spinel MgIn2O4 (Fd-3m), (110) surface, ending in half a plane of InO2 over MgInO2, from the bulk band edges by DFT-HSE06 -> conduction band minimum below the vacuum level 4.1 eV